According to DFT-PBEsol, CrTiNbN₃ (P3m1) (+0.75% biaxial strain in the (10-10) plane) has an electronic DOS in a window of about ±0.2 eV centered on the Fermi energy of 0.408 states/eV per atom, a spin polarisation of the electronic states near the Fermi level of -6.60 %, a maximum local spin moment of 1.984 μB, a strain energy of 1.621 meV/atom and a mean in-plane stress (negative in compression) of 3.877 GPa.
At the DFT-PBEsol level, NaBrF2 (R-3m) (remark: without LO-TO splitting) shows a top zone-centre optical mode of 467 cm^-1.
At the PBEsol+DMFT level, CoPt₆Ni₅ (Immm) shows a maximum long-time d-shell magnetic moment in the paramagnetic phase of 1.510 μB, a largest unscreened (instantaneous) d-shell local moment of 1.886 μB and an effective mass enhancement of 1.970.
According to PBEsol+DMFT, AgTlMnTe₂ (F222) (at 1.5 GPa) has a maximum long-time d-shell magnetic moment in the paramagnetic phase of 4.765 μB and a largest unscreened (instantaneous) d-shell local moment of 4.791 μB.
According to MS2, SbS (P3̄m1) (remark: doubtful: it includes the strain energy of another functional's geometry) has a formation energy per atom of -0.16 eV atom⁻¹.
At the PET-OMAD-S (machine-learned potential) level, TiTe2 (P63/mmc) (remark: doubtful: it includes the strain energy of another functional's geometry) shows a formation energy per atom of -0.59 eV atom⁻¹. Measurements on TiTe2 (P-3m1) find a formation enthalpy of -50.9 kcal/mol.
According to DFT-PBEsol, Ba₃SnTe₄ (Pmm2) has a K0 of 31 GPa.
According to DFT-PBEsol, AlLiF₆ (Fm3̄m) has a cell volume per atom of 13.2 Å³ per atom.
According to DFT-PBEsol, Ni₂GaSnAl (Cm) has an electronic DOS in a window of about ±0.4 eV centered on the Fermi energy of 0.256 states/eV per atom and an energy relative to the ordered P2/m structure of -12.85 meV/atom.
According to PET-MAD-S 1.6 (machine-learned potential), Sn₄Ge₄SeSTe₆ (P1̄) (-1.2% biaxial strain in the (001) plane) has a strain energy of 2.272 meV/atom and a mean in-plane stress (negative in compression) of -1.081 GPa.
According to MGGAC, FeCo₄Al₅ (P4/mmm) has an electronic DOS in a window of about ±0.2 eV centered on the Fermi energy of 0.349 states/eV per atom, a spin polarisation of the electronic states near the Fermi level of -20.86 % and a maximum local spin moment of 1.565 μB.
According to rMS-RPBEl, B20 cobalt monosilicide has a cell volume per atom of 10.6 Å³ per atom.